## InMgCa$_{3}$ [Cmcm, No. 63]
HSE12s results
density of states N(E) averaged over approximately E$_{F}$ ± 0.2 eV: 0.441 states/eV per atom

## Al$_{3}$PdCa$_{3}$Ge$_{2}$ [P$\bar{6}$2m, No. 189]
HSE06 hybrid DFT results
volume per atom: 20.5 Å3/atom